{"compound": "C4H4I2CdN2", "space_group": "C2/c", "method": "rVV10", "directionally averaged hole effective mass (harmonic mean) [m0]": 0.635, "Hill shear modulus [GPa]": 6.39, "aggregate Young's modulus Y (VRH) [GPa]": 16.99, "Poisson's ratio from the Hill-averaged bulk and shear moduli": 0.329}